DFT results

Crystal  Space group  System  Theory  Frequency below which heat is carried in 100 nm grains (50%) [cm-1]  Frequency below which heat is carried in 100 nm grains (90%) [cm-1]
In2Se3  Cc  at 300 K  r2SCAN+rVV10  33  73
Y2O(CN2)2  C2/c  at 300 K  r2SCAN meta-GGA  84  230
AlFeLa2O6  R-3  at 600 K  r2SCAN+U  133  482
V2Mg2SrO8  I4_1cd  at 300 K  r2SCAN meta-GGA  63  319
Bi2YO4I  P4/mmm  at 600 K  r2SCAN meta-GGA  74  315
VTe  P4/nmm  at 300 K  r2SCAN+rVV10  59  241
HfO2  Pbca  at 300 K  r2SCAN meta-GGA  97  363
CuNbP2O8  P2_1/m  at 300 K  r2SCAN meta-GGA  62  231
SnSr2S3F2  Pnma  at 600 K  r2SCAN meta-GGA  47  172
ZnGdAsO  P4/nmm  at 300 K  r2SCAN meta-GGA  77  386
Sn2TeAt2  R-3m  at 300 K  r2SCAN+rVV10  28  80
AuNa2RbO2  Pnnm  at 300 K  r2SCAN meta-GGA  49  205
GaReSi  P4/nmm  at 600 K  r2SCAN meta-GGA  124  208
CaBa2Te3  P-3m1  at 300 K  r2SCAN+rVV10  54  91
CaTa2O11P2  C2/c  at 600 K  r2SCAN meta-GGA  70  712
SrBa5Te6  C2/m  at 600 K  r2SCAN+rVV10  49  79